gaseous tris(tert-butoxy)(hydroxy)silane (Si(OH)(OtBu)3), O atom (bonded to C and Si; one of 3 alike), isolated molecule | PBEsol ΔSCF on r2SCAN+rVV10 geometries | core-level O 1s binding energy (from the vacuum level, calibrated to one measured line): 537.24 eV | core-level O 1s binding-energy shift (relative to O bonded to 2 H in gaseous H2O): -2.66 eV
α-cristobalite SiO2(101) surface with 4.9 single silanol groups per nm², surface O atom (bonded to Si, and to Al of the adsorbate; 0.3 Å below the adsorbate-free surface's top heavy atom) beside the adsorbed product of the step O-H* + AlEt3 → O-AlEt2* + C2H6, coverage 0.61 per nm² | HSE06 ΔSCF on r2SCAN+rVV10 geometries (remark: its lab check passed, but had no case like this; the product may have lower forms) | core-level O 1s binding energy (from the vacuum level of the adsorbate-free surface, calibrated to one measured line): 536.44 eV | core-level O 1s binding-energy shift (relative to the substrate's own line): -1.51 eV
hydroxylated w-ZnO(0001) with a bridging OH coverage of 5.6 nm⁻², surface O atom (bonded to H and Zn, and to B of the adsorbate; 0.7 Å above the adsorbate-free surface's top heavy atom) beside reacted BCl3 (split into BCl (on O) and 2 × Cl (on Zn)), coverage 0.92 per nm² | r2SCAN ΔSCF on r2SCAN+rVV10 geometries (remark: its lab check passed, but had no case like this; the slab has an unscreened polarization field; the slab's own field lowers the top's lines by roughly 0.2 eV against the substrate's; other products may be lower) | core-level O 1s binding energy (from the vacuum level of the adsorbate-free surface, calibrated to one measured line): 536.91 eV | core-level O 1s binding-energy shift (relative to the substrate's own line): 3.64 eV | initial-state part of the O 1s shift (relative to the substrate's own line): 1.88 eV
HfO2 (amorphous, 6.7 surface OH per nm²), surface O atom (bonded to H and Hf, and to Sn of the adsorbate; donating an H bond to O; 1.7 Å below the adsorbate-free surface's top heavy atom; one of 2 alike) beside reacted Sn(NMe2)4 (turned into C8H25N4Sn (with H from the slab, on Hf and O)), coverage 0.84 per nm² | HSE06 ΔSCF on r2SCAN+rVV10 geometries (remark: its lab check passed, but had no case like this; one small patch, and a learned potential made the glass; other products may be lower) | core-level O 1s binding energy (from the vacuum level of the adsorbate-free surface, calibrated to one measured line): 536.21 eV | core-level O 1s binding-energy shift (relative to the substrate's own line): 1.86 eV
amorphous Al2O3 with 7.2 OH per nm², surface O atom (bonded to H and 2 Al; donating an H bond to O; 2.5 Å below the adsorbate-free surface's top heavy atom) beside intact adsorbed SiH3Cl, coverage 0.90 per nm² | PBEsol ΔSCF on r2SCAN+rVV10 geometries (remark: its lab check passed, but had no case like this; one small patch, and a learned potential made the glass; the surface is metastable, as it has a lower form; a bond of the surface opens) | core-level O 1s binding energy (from the vacuum level of the adsorbate-free surface, calibrated to one measured line): 537.85 eV | core-level O 1s binding-energy shift (relative to the substrate's own line): 1.80 eV
OH-terminated anatase TiO2(001) (4.7 terminal OH nm⁻²), surface O atom (bonded to H and Ti; accepting an H bond from O, donating an H bond to O; 0.1 Å below the surface's top heavy atom; O-Ti 1.77 Å; one of 3 alike) | PBEsol ΔSCF on r2SCAN+rVV10 geometries (remark: the real surface's full reconstruction is left out) | core-level O 1s binding energy (from the vacuum level, calibrated to one measured line): 536.18 eV | core-level O 1s binding-energy shift (relative to the substrate's own line): 0.49 eV
hydroxylated m-ZrO2(-111) at a bridging OH coverage of 4.5 nm⁻², surface O atom (bonded to H and Zr; accepting an H bond from O; 0.8 Å above the adsorbate-free surface's top heavy atom) beside intact adsorbed iPrOH, coverage 0.75 per nm² | HSE06 ΔSCF on r2SCAN+rVV10 geometries (remark: its lab check passed, but had no case like this; a bond of the surface opens) | core-level O 1s binding energy (from the vacuum level of the adsorbate-free surface, calibrated to one measured line): 535.77 eV | core-level O 1s binding-energy shift (relative to the substrate's own line): 1.14 eV
Ru(0001) (clean surface), O atom (bonded to C and Hf) of intact adsorbed Hf(OMe)4, coverage 0.99 per nm² | RPBE ΔSCF on r2SCAN+rVV10 geometries (remark: its lab check passed, but had no case like this; the hole is probably overscreened in this small cell) | core-level O 1s binding energy (from the Fermi level, calibrated to one measured line): 531.32 eV
orthorhombic-phase Hf0.5Zr0.5O2 with TiN(111) top and bottom electrodes and 5.6 O atoms added per nm², O atom (bonded to 2 Zr at 2.05 to 2.10 Å and 1 Hf at 2.10 Å; 2.9 Å from the defect's centre; 3.6 Å into the orthorhombic Hf0.5Zr0.5O2 from the electrode's outer plane that the polarization points away from) at an O vacancy (1.3 Å outside the electrode's outer plane that the polarization points away from) in a stack | LAK ΔSCF on r2SCAN geometries (remark: atoms' shifts narrowly missed their lab check; one small model of the interface; the oxide has a head-to-head domain wall; the oxide's binding energies are probably too high) | core-level O 1s binding energy (from the Fermi level, calibrated to one measured line): 531.26 eV
clean AlN(10-10) slab, O atom (bonded to C, and to Al of the surface; one of 2 alike) of intact adsorbed CO2, coverage 1.08 per nm² | r2SCAN ΔSCF on r2SCAN+rVV10 geometries (remark: its lab check passed, but had no case like this) | core-level O 1s binding energy (from the vacuum level of the adsorbate-free surface, calibrated to one measured line): 537.12 eV
Mo(110), with half a layer of O in threefold hollows (2×1), surface O atom (bonded to H and 3 Mo; 0.2 Å above the adsorbate-free surface's top heavy atom) beside reacted hexafluoroacetylacetone (enol) (split into C5HF6O2 (on Mo) and H (on O)), coverage 0.89 per nm² | RPBE ΔSCF on r2SCAN+rVV10 geometries (remark: its lab check passed, but had no case like this; other products may be lower) | core-level O 1s binding energy (from the Fermi level, calibrated to one measured line): 532.30 eV
clean Si(100)-p(2×2) with buckled dimers, O atom (bonded to C and Ti; one of 2 alike) of intact adsorbed Ti(OMe)4, coverage 0.85 per nm² | HSE06 ΔSCF on r2SCAN+rVV10 geometries (remark: its lab check passed, but had no case like this; less sure, as electrons probably drifted into a level that the hole pulls down) | core-level O 1s binding energy (from the vacuum level of the adsorbate-free surface, calibrated to one measured line): 536.73 eV
gaseous carbon dioxide (CO2), O atom (bonded to C; one of 2 alike), isolated molecule | RPBE ΔSCF on r2SCAN+rVV10 geometries | core-level O 1s binding energy (from the vacuum level, calibrated to one measured line): 541.26 eV | core-level O 1s binding-energy shift (relative to O bonded to 2 H in gaseous H2O): 1.36 eV
bare RuAl(110), O atom (bonded to C, and to Al of the surface; accepting an H bond from O) of intact adsorbed acetylacetone (enol), coverage 1.00 per nm² | r2SCAN ΔSCF on r2SCAN+rVV10 geometries (remark: its lab check passed, but had no case like this) | core-level O 1s binding energy (from the Fermi level, calibrated to one measured line): 530.94 eV
InGaZnO4 (amorphous, 6.9 surface OH per nm²), O atom (bonded to C and Si; accepting an H bond from O; one of 3 alike) of intact adsorbed Si(OEt)4, coverage 0.86 per nm² | r2SCAN ΔSCF on r2SCAN+rVV10 geometries (remark: its lab check passed, but had no case like this; one small patch, and a learned potential made the glass; the surface is metastable, as it has a lower form; partly dissociated, with a bond stretched by over 18%; a bond of the surface opens) | core-level O 1s binding energy (from the vacuum level of the adsorbate-free surface, calibrated to one measured line): 536.11 eV | core-level O 1s binding-energy shift (relative to the substrate's own line): 1.56 eV | initial-state part of the O 1s shift (relative to the substrate's own line): 0.11 eV | final-state (screening) part of the O 1s shift (relative to the substrate's own line): 1.45 eV
amorphous Al2O3 on cubic bixbyite In2O3(001), mean line of the regular O atoms inside the bixbyite In2O3 in a stack | HSE06 ΔSCF (remark: one small model of the interface) | core-level O 1s binding energy (from the valence band maximum of bixbyite In2O3, calibrated to one measured line): 527.18 eV
bare Cu(111), O atom (in OH; bonded to H, and to 3 Cu of the surface) of reacted HO2 (split into OH (on Cu) and O (on Cu)), coverage 1.14 per nm² | PBEsol ΔSCF on r2SCAN+rVV10 geometries (remark: other products may be lower) | core-level O 1s binding energy (from the Fermi level, calibrated to one measured line): 531.27 eV
HfO2/SiO2 on Si(001) (model 2), mean line of the regular O atoms inside the amorphous SiO2 on the channel's lower face in a stack | PBEsol ΔSCF on HSE06 geometries (remark: one small model of the interface; includes this model's interface dipole) | core-level O 1s binding energy (from the valence band maximum of Si, calibrated to one measured line): 532.34 eV
hydroxylated MgO(111) (13.1 bridging OH/nm²), O atom (in C2F3O2; bonded to C, and to 3 Mg of the surface) of the adsorbed product of the step OH* + CF3COOH → O2CCF3* + H2O, coverage 1.09 per nm² | PBEsol ΔSCF on r2SCAN+rVV10 geometries (remark: its lab check passed, but had no case like this; the product may have lower forms) | core-level O 1s binding energy (from the vacuum level of the adsorbate-free surface, calibrated to one measured line): 535.69 eV | core-level O 1s binding-energy shift (relative to the substrate's own line): 3.32 eV
non-crystalline ZrO2 layer over a non-crystalline Al2O3 underlayer, mean line of the regular O atoms inside the amorphous Al2O3 in a stack | r2SCAN ΔSCF on HSE06 geometries (remark: one small model of the interface; includes this model's interface dipole) | core-level O 1s binding energy (from the valence band maximum of amorphous ZrO2, calibrated to one measured line): 528.88 eV